Pd$_2$PtMn (space group P4/mmm) | HSE06 hybrid DFT | theoretical band gap: 0.00 eV
C$_3$H$_9$ClPb (space group P2$_1$/m), under 4 GPa | TASK | theoretical band gap: 5.16 eV
TiSi$_3$NbC$_5$ (space group P3m1), under uniaxial strain of +1% in the [0001] direction | HSE06 hybrid DFT | theoretical band gap: 0.00 eV
Hf2TiNiSi4 (space group Pmm2) | r2SCAN meta-GGA | theoretical band gap: 0.00 eV